DFT results

ordered Ge$_{0.25}$Si$_{0.75}$O$_2$ (space group P3$_2$21), substitutional nitrogen on the oxygen site (NO), Wyckoff 6c, x = 0.06, y = 0.85, z = 0.56 by HSE06 hybrid DFT (remark: further charges may be stable) => ε(0/-) − E$_v$ 3.59 eV, E$_c$ − ε(0/-) 3.38 eV
T-yttrium orthotantalate (space group I4$_1$/a), substitutional chlorine on the oxygen site (ClO), at the chemical potential limit most favorable to the defect by r2SCAN with HSE06 band edges (remark: further charges may be stable) => formation energy (E$_F$ = E$_g$/2) 1.27 eV
Ba$_8$In$_8$O$_{19}$ (space group Cm) by r2SCAN meta-GGA => theoretical band gap E$_g$ 1.86 eV
BiInS$_3$ (space group Pnma), bismuth vacancy defect (VBi), at the chemical potential limit most favorable to the defect by r2SCAN+rVV10 with HSE06 band edges (remark: further charges may be stable) => formation energy (E$_F$ = E$_g$/2) 1.58 eV